H$_3$O⁺ acid hydrolysis of the Si-H bond in Si(SiH$_3$)$_2$F-H in aqueous solution (Si cluster model), explicit solvation by 3 further H2O, 1 mol dm⁻³ etchant, by an associative mechanism by DLPNO-CCSD(T)/CBS//B3LYP-D4 plus ωB97M-V/SMD solvation (remark: this method missed its lab check; probably too high, as the hydronium must stay beside the bond) -> Gibbs energy barrier at 25 °C (largest rise from the reactants or any minimum reached first) 120.0 kJ/mol, log10 of the Eyring rate per bond in s⁻¹ (25 °C, 1 mol/L of etchant) -8.2
H$_3$PO$_4$-induced splitting of Si(CH$_2$SiH$_3$)(OH)$_2$-NHSiH$_3$ (SiCN model cluster) at its Si–N bond with H$_3$O⁺ as co-reactant under aqueous conditions, associative mechanism, 3 additional explicit waters, preformed etchant complex at 1 mol/L by ωB97M-V/C-PCM//B3LYP-D4 (remark: this method missed its lab check; ωB97M-V's Si-N barriers are far below those from measured etch rates) -> Gibbs energy barrier at 25 °C (largest rise from the reactants or any minimum reached first) 51.0 kJ/mol, log10 of the Eyring rate per bond in s⁻¹ (25 °C, 1 mol/L of preassociated etchant) 3.9
the aqueous cleavage of the Si-N bond of Si(NHSiH3)(OH)2-NHSiH3 (a cluster model of silicon nitride) by water (helped by NH3), 3 further explicit waters, etchant at 1 mol/L, associative path by LC-ωPBE-D3(BJ)/SMD//B3LYP-D4 (remark: this method missed its lab check; ωB97M-V's Si-N barriers are far below those from measured etch rates) -> Gibbs energy barrier at 25 °C (largest rise from the reactants or any minimum reached first) 64.9 kJ/mol, log10 of the Eyring rate per bond in s⁻¹ (25 °C, 1 mol/L of etchant) 1.4
aqueous cleavage of the Si-O bond of Si(C(CH3)3)(CH3)2-OSiH3 (a cluster model of a silylated oxide or low-k film) by HF, 3 extra explicit H2O, [etchant] = 1 M, direct route, no adduct by ωB97M-V/SMD//B3LYP-D4 (remark: this method missed its lab check) -> Gibbs energy barrier at 25 °C (largest rise from the reactants or any minimum reached first) 118.4 kJ/mol, log10 of the Eyring rate per bond in s⁻¹ (25 °C, 1 mol/L of etchant) -7.9, log10 of the second-order Eyring rate constant per bond in L mol⁻¹ s⁻¹ (25 °C, dilute limit) -7.9
the aqueous cleavage of the Ge-O bond of Ge(GeH3)2(OH)-OGeH3 (a cluster model of germanium's native oxide) by acid hydrolysis with H3O⁺, 3 further explicit waters, etchant at 1 mol/L, associative path by PBE0-D3(BJ)/SMD//B3LYP-D4 (remark: this method missed its lab check) -> Gibbs energy barrier at 25 °C (largest rise from the reactants or any minimum reached first) 34.0 kJ/mol, log10 of the Eyring rate per bond in s⁻¹ (25 °C, 1 mol/L of etchant) 6.8
the aqueous cleavage of the Si-Si bond of Si(OH)3-SiF3 (a cluster model of silicon) by OH⁻, 3 further explicit waters, etchant at 1 mol/L, an alternative to the lowest path found, associative path by PBE0-D3(BJ)/SMD//B3LYP-D4 (remark: this method missed its lab check) -> Gibbs energy barrier at 25 °C (largest rise from the reactants or any minimum reached first) 66.5 kJ/mol
attack of aqueous HF$_2$⁻ that breaks the Si–Si bond of the Si cluster model SiH$_3$-SiH$_3$, with 2 extra explicit water molecules and 1 M etchant, via an associative route other than the lowest route identified by ωB97M-V/C-PCM//B3LYP-D4 (remark: this method missed its lab check) -> Gibbs energy barrier at 25 °C (largest rise from the reactants or any minimum reached first) 95.6 kJ/mol
cleavage of the Si–Cl bond in the Si(SiH$_3$)$_3$–Cl cluster model of halogen-etched silicon by OH⁻ in aqueous solution, 6 extra explicit H2O, [etchant] = 1 M, direct route, no adduct by LC-ωPBE-D3(BJ)/SMD//B3LYP-D4 (remark: this method missed its lab check; rough, as its top isn't a saddle) -> Gibbs energy barrier at 25 °C (largest rise from the reactants or any minimum reached first) 28.1 kJ/mol, log10 of the Eyring rate per bond in s⁻¹ (25 °C, 1 mol/L of etchant) 7.9
H3PO4-promoted Si–N hydrolysis of the silicon nitride model cluster Si(NH2)3-NHSi(OH)3 in water, 3 extra explicit H2O, [etchant] = 1 M, associative alternative to the lowest pathway found by LC-ωPBE-D3(BJ)/SMD//B3LYP-D4 (remark: this method missed its lab check; ωB97M-V's Si-N barriers are far below those from measured etch rates) -> Gibbs energy barrier at 25 °C (largest rise from the reactants or any minimum reached first) 99.3 kJ/mol
the aqueous cleavage of the Si-H bond of SiH(SiH3)2-H (a cluster model of silicon) by HF, 1 further explicit water, etchant at 1 mol/L, direct path with no adduct by r²SCAN-D4/SMD//B3LYP-D4 (remark: this method missed its lab check) -> Gibbs energy barrier at 25 °C (largest rise from the reactants or any minimum reached first) 132.8 kJ/mol, log10 of the Eyring rate per bond in s⁻¹ (25 °C, 1 mol/L of etchant) -10.5
splitting of the Si–Si bond of the SiGe model cluster SiF$_3$-Si(SiH$_3$)(GeH$_3$)$_2$ on reaction with the F⁻ anion under aqueous conditions, with 3 extra explicit water molecules and 1 M etchant, via an associative route other than the lowest route identified by r²SCAN-D4/SMD//B3LYP-D4 (remark: this method missed its lab check; rough, as a constrained structure stands in for a saddle) -> Gibbs energy barrier at 25 °C (largest rise from the reactants or any minimum reached first) 43.1 kJ/mol
aqueous cleavage of the Si-O bond of Si(OSiH3)2(O⁻)-OSiH3 (a cluster model of SiO2 in an alkali) by HF2⁻, explicit solvation by 3 further H2O, 1 mol dm⁻³ etchant, by an associative mechanism by ωB97M-V/SMD//B3LYP-D4 (remark: this method missed its lab check; continuum solvation is poor at so high a charge) -> Gibbs energy barrier at 25 °C (largest rise from the reactants or any minimum reached first) 51.1 kJ/mol, log10 of the Eyring rate per bond in s⁻¹ (25 °C, 1 mol/L of etchant) 3.8, log10 of the second-order Eyring rate constant per bond in L mol⁻¹ s⁻¹ (25 °C, dilute limit) 5.3
H$_3$O⁺-assisted Si–C bond cleavage by HF in the low-k organosilicate cluster model Si(OH)$_2$F-CH$_3$ in aqueous solution, associative mechanism, 3 additional explicit waters, preformed etchant complex at 1 mol/L by r²SCAN-D4/SMD//B3LYP-D4 (remark: this method missed its lab check) -> Gibbs energy barrier at 25 °C (largest rise from the reactants or any minimum reached first) 135.9 kJ/mol, log10 of the Eyring rate per bond in s⁻¹ (25 °C, 1 mol/L of preassociated etchant) -11.0
H$_2$O$_2$-induced Si–C bond oxidation in aqueous medium for a cluster mimicking low-k SiOC:H (Si(OH)F$_2$-CH$_3$), with 3 extra water molecules treated explicitly, 1 mol L⁻¹ etchant, oxidation via a multistep mechanism by DLPNO-CCSD(T)/CBS//B3LYP-D4 plus ωB97M-V/SMD solvation (remark: this method missed its lab check) -> Gibbs energy barrier at 25 °C (largest rise from the reactants or any minimum reached first) 142.6 kJ/mol, log10 of the Eyring rate per bond in s⁻¹ (25 °C, 1 mol/L of etchant) -12.2
attack of acetic acid on the Si-N bond of the silicon nitride model cluster Si(OH)$_3$-N(SiH$_3$)$_2$ in aqueous solution, cleaving that bond, explicit solvation by 3 further H2O, 1 mol dm⁻³ etchant, by an associative mechanism by ωB97M-V/SMD//B3LYP-D4 (remark: this method missed its lab check; ωB97M-V's Si-N barriers are far below those from measured etch rates) -> Gibbs energy barrier at 25 °C (largest rise from the reactants or any minimum reached first) 80.5 kJ/mol, log10 of the Eyring rate per bond in s⁻¹ (25 °C, 1 mol/L of etchant) -1.3, log10 of the second-order Eyring rate constant per bond in L mol⁻¹ s⁻¹ (25 °C, dilute limit) -1.3
Si–Si bond scission by OH⁻ in water for the silicon model cluster SiH(SiH$_3$)$_2$–SiH$_3$, explicit solvation by 6 further H2O, 1 mol dm⁻³ etchant, by an associative mechanism by ωB97M-V/SMD//B3LYP-D4 (remark: this method missed its lab check) -> Gibbs energy barrier at 25 °C (largest rise from the reactants or any minimum reached first) 59.4 kJ/mol, log10 of the Eyring rate per bond in s⁻¹ (25 °C, 1 mol/L of etchant) 2.4, log10 of the second-order Eyring rate constant per bond in L mol⁻¹ s⁻¹ (25 °C, dilute limit) 2.4
breaking of the Si-O bond by H2O attack on Si(CH$_3$)(OH)$_2$-OSiH$_3$ (a molecular model of low-k organosilicate) in aqueous media, cluster-continuum, 1 added explicit waters, pure H2O, direct pathway without adduct intermediate by r²SCAN-D4/SMD//B3LYP-D4 (remark: this method missed its lab check) -> Gibbs energy barrier at 25 °C (largest rise from the reactants or any minimum reached first) 115.4 kJ/mol, log10 of the Eyring rate per bond in s⁻¹ (25 °C, in pure water) -7.4
oxidative attack of H$_2$O$_2$ on the Ge–Te bond of the GeH$_2$(OH)–TeGeH$_3$ cluster model of GeTe in water, 3 further explicit waters, etchant at 1 mol/L, a second alternative to the lowest path found, multistep oxidation by LC-ωPBE-D3(BJ)/SMD//B3LYP-D4 (remark: this method missed its lab check) -> Gibbs energy barrier at 25 °C (largest rise from the reactants or any minimum reached first) 144.7 kJ/mol
oxidative attack of H$_2$O$_2$ on the Ge–Si bond of the GeF$_3$–SiH$_3$ cluster model of SiGe in water, with 3 extra water molecules treated explicitly, 1 mol L⁻¹ etchant, oxidation via a multistep mechanism by ωB97M-V/SMD//B3LYP-D4 (remark: this method missed its lab check; ωB97M-V's barriers for Ge and SiGe are far above those from measured etch rates) -> Gibbs energy barrier at 25 °C (largest rise from the reactants or any minimum reached first, even off the path) 72.4 kJ/mol, log10 of the Eyring rate per bond in s⁻¹ (25 °C, 1 mol/L of etchant) 0.1
aqueous cleavage of the Si-B bond of SiF3-BH3⁻ (a cluster model of boron-doped silicon) by HF, explicit solvation by 3 further H2O, 1 mol dm⁻³ etchant, by an associative mechanism by LC-ωPBE-D3(BJ)/SMD//B3LYP-D4 (remark: this method missed its lab check) -> Gibbs energy barrier at 25 °C (largest rise from the reactants or any minimum reached first) 118.8 kJ/mol, log10 of the Eyring rate per bond in s⁻¹ (25 °C, 1 mol/L of etchant) -8.0
aqueous-phase Si-N cleavage by HF + HCl in Si(NH$_2$)F$_2$-N(SiH$_3$)$_2$ (SiN cluster model), associative mechanism, 3 additional explicit waters, preformed etchant complex at 1 mol/L by LC-ωPBE-D3(BJ)/SMD//B3LYP-D4 (remark: this method missed its lab check; a structure keeps a stray imaginary mode; probably overstates the barrier, as another protonated group would leave first; ωB97M-V's Si-N barriers are far below those from measured etch rates) -> Gibbs energy barrier at 25 °C (largest rise from the reactants or any minimum reached first) 36.9 kJ/mol, log10 of the Eyring rate per bond in s⁻¹ (25 °C, 1 mol/L of preassociated etchant) 6.3
Si–O bond cleavage in the silicon oxynitride cluster model SiF$_3$-OSi(NH$_2$)$_3$ by H$_3$PO$_4$ in aqueous solution, explicit solvation by 3 further H2O, 1 mol dm⁻³ etchant, by an associative mechanism by LC-ωPBE-D3(BJ)/SMD//B3LYP-D4 (remark: this method missed its lab check) -> Gibbs energy barrier at 25 °C (largest rise from the reactants or any minimum reached first) 28.6 kJ/mol, log10 of the Eyring rate per bond in s⁻¹ (25 °C, 1 mol/L of etchant) 7.8
the aqueous cleavage of the Ge-Ge bond of GeH(GeH3)(OH)-GeH3 (a cluster model of germanium) by water (helped by H3PO4), 3 further explicit waters, etchant at 1 mol/L, direct path with no adduct by PBE0-D3(BJ)/SMD//B3LYP-D4 (remark: this method missed its lab check; ωB97M-V's barriers for Ge and SiGe are far above those from measured etch rates) -> Gibbs energy barrier at 25 °C (largest rise from the reactants or any minimum reached first) 145.8 kJ/mol, log10 of the Eyring rate per bond in s⁻¹ (25 °C, 1 mol/L of etchant) -12.8
aqueous Si-O bond scission in Si(OSiH$_3$)(CH$_3$)$_2$-OSiH$_3$ (low-k OSG cluster model) by 2 HF, 3 additional explicit water molecules, 1 M preassociated etchant, direct pathway without adduct formation by ωB97M-V/C-PCM//B3LYP-D4 (remark: this method missed its lab check) -> Gibbs energy barrier at 25 °C (largest rise from the reactants or any minimum reached first) 88.9 kJ/mol, log10 of the Eyring rate per bond in s⁻¹ (25 °C, 1 mol/L of preassociated etchant) -2.8
the aqueous cleavage of the Si-N bond of Si(NHSiH3)(NH2)2-NH2 (a cluster model of silicon nitride) by OH⁻ with N(CH3)4⁺, 3 further explicit waters, etchant at 1 mol/L, its parts already together, associative path by PBE0-D3(BJ)/SMD//B3LYP-D4 (remark: this method missed its lab check; ωB97M-V's Si-N barriers are far below those from measured etch rates) -> Gibbs energy barrier at 25 °C (largest rise from the reactants or any minimum reached first) 67.5 kJ/mol, log10 of the Eyring rate per bond in s⁻¹ (25 °C, 1 mol/L of preassociated etchant) 1.0
aqueous cleavage of the Si-Si bond of SiH2-SiH2 in the ring SiH2(SiH2)5 (a cluster model of amorphous silicon) by HF, explicit solvation by 3 further H2O, 1 mol dm⁻³ etchant, by an associative mechanism by LC-ωPBE-D3(BJ)/SMD//B3LYP-D4 (remark: this method missed its lab check) -> Gibbs energy barrier at 25 °C (largest rise from the reactants or any minimum reached first) 114.5 kJ/mol, log10 of the Eyring rate per bond in s⁻¹ (25 °C, 1 mol/L of etchant) -7.3
Si(SiH$_3$)(OH)$_2$-H + F⁻ + NH$_4$⁺ (aq), Si-H bond cleavage (Si cluster), associative mechanism, 3 additional explicit waters, preformed etchant complex at 1 mol/L by PBE0-D3(BJ)/SMD//B3LYP-D4 (remark: this method missed its lab check) -> Gibbs energy barrier at 25 °C (largest rise from the reactants or any minimum reached first) 55.7 kJ/mol, log10 of the Eyring rate per bond in s⁻¹ (25 °C, 1 mol/L of preassociated etchant) 3.0
aqueous-phase scission of the zinc–selenium bond in Zn(OH)(H$_2$O)$_2$-SeH (a molecular model for ZnSe) by H$_3$PO$_4$, explicit solvation by 3 further H2O, 1 mol dm⁻³ etchant, mechanism in which the metal first coordinates the new ligand by PBE0-D3(BJ)/SMD//B3LYP-D4 (remark: this method missed its lab check; the metal has fewer neighbors than in many solids, so may react far more easily than its film; the metal may hold too few waters; ωB97M-V's barriers on metals are below measured ones) -> Gibbs energy barrier at 25 °C (largest rise from the reactants or any minimum reached first) 57.8 kJ/mol, log10 of the Eyring rate per bond in s⁻¹ (25 °C, 1 mol/L of etchant) 2.7
aqueous oxidation of the Si-Ge bond of Si(OH)-Ge at a corner of a ten-atom cage cut from silicon and capped with H, as on a (111) face, with Si elsewhere (a cluster model of SiGe) by H2O2, with 3 extra water molecules treated explicitly, 1 mol L⁻¹ etchant, oxidation via a multistep mechanism by ωB97M-V/SMD//B3LYP-D4 (remark: this method missed its lab check; ωB97M-V's barriers for Ge and SiGe are far above those from measured etch rates) -> Gibbs energy barrier at 25 °C (largest rise from the reactants or any minimum reached first) 92.4 kJ/mol, log10 of the Eyring rate per bond in s⁻¹ (25 °C, 1 mol/L of etchant) -3.4, log10 of the second-order Eyring rate constant per bond in L mol⁻¹ s⁻¹ (25 °C, dilute limit) -3.4
reaction in water in which HF, acting with H$_3$PO$_4$, cleaves the Si–O bond of a Si(OH)F$_2$-OSi(OH)$_3$ cluster used to model SiO$_2$, 3 more waters included explicitly, 1 mol dm⁻³ etchant with its components already associated, proceeds associatively, not by the lowest path found by LC-ωPBE-D3(BJ)/SMD//B3LYP-D4 (remark: this method missed its lab check) -> Gibbs energy barrier at 25 °C (largest rise from the reactants or any minimum reached first) 41.2 kJ/mol
Si nitride Si-N bond cleavage by OH⁻ (SiF$_3$-NHSi(NH$_2$)$_3$ cluster, aqueous phase), explicit solvation by 3 further H2O, 1 mol dm⁻³ etchant, by an associative mechanism by ωB97M-V/C-PCM//B3LYP-D4 (remark: this method missed its lab check; ωB97M-V's Si-N barriers are far below those from measured etch rates) -> Gibbs energy barrier at 25 °C (largest rise from the reactants or any minimum reached first) 61.1 kJ/mol, log10 of the Eyring rate per bond in s⁻¹ (25 °C, 1 mol/L of etchant) 2.1
the aqueous cleavage of the Si-H bond of SiH2(OH)-H by water, 3 further explicit waters, in pure water, an alternative to the lowest path found, direct path with no adduct by PBE0-D3(BJ)/SMD//B3LYP-D4 (remark: this method missed its lab check) -> Gibbs energy barrier at 25 °C (largest rise from the reactants or any minimum reached first) 97.1 kJ/mol